Simulation summary

crystal & symmetry & method & result \\
\hline
BeCN2 & Cm & r2SCAN and r2SCAN+rVV10 & static dielectric constant κ 6.3 \\
SrCa8Sb6 & R-3 & HSE06 + SOC & undoped electrical conductivity over relaxation time at 900 K 0.00086 ×10¹⁸ per Ω m s \\